Computed values

[r2SCAN ΔSCF on r2SCAN+rVV10 geometries] hydroxylated monoclinic ZrO₂ (1̄11) facet with 4.5 μ-OH groups per nm², surface Zr atom (bonded to 6 O, and to O of the adsorbate; 1.8 Å below the adsorbate-free surface's top heavy atom) beside the adsorbed product of the step OH* + MeSO3H → O3SMe* + H2O, coverage 0.75 per nm² (remark: its lab check passed, but had no case like this; its calibration, in a metal, may not carry over; the product may have lower forms; less sure for a transition metal in a compound): binding energy Eb of the zirconium 3d5/2 level with respect to the vacuum level of the surface without adsorbates (calibrated to one measured line) = 186.33 eV
[HSE06 ΔSCF on r2SCAN+rVV10 geometries] hydroxylated α-cristobalite SiO₂(101) (single silanols, 4.9 OH/nm²), Zr atom (in C4H14N3Zr; bonded to 3 N, and to 2 O of the surface) of the adsorbed product of the step O-Zr(NMe2)3* + NH3 → O-Zr(NH2)(NMe2)2* + HNMe2 (earlier: Zr(NMe2)4 binds at O-H and loses NMe2 as HNMe2), coverage 0.61 per nm² (remark: its lab check passed, but had no case like this; its calibration, in a metal, may not carry over; the product may have lower forms; less sure for a transition metal in a compound): binding energy Eb of the zirconium 3d5/2 level with respect to the vacuum level of the surface without adsorbates (calibrated to one measured line) = 186.24 eV